At the AM05 level, SiO2 (I4_1/amd) shows an E − E(P1) of 37.52 meV per atom.
At the DFT (PBEsol) level, tetragonal WO3 (P4/nmm) (remark: doubtful: it includes the strain energy of another functional's geometry) shows an E − E(P1) of -36.80 meV per atom.